Simulation summary

V$_3$Mn$_8$Al (P3m1) by r2SCAN meta-GGA => magnetic moment at the Al site -0.04 μB